DFT results

Task: estimate the DFT-PBEsol result for Ca2HfZrGe2O10 (P-1) (remark: doubtful: the cell and its end members may not have kept one structure).
Answer: mixing energy relative to CaHfGeO5 and CaZrGeO5 in the C2/c structure 0.005 meV atom⁻¹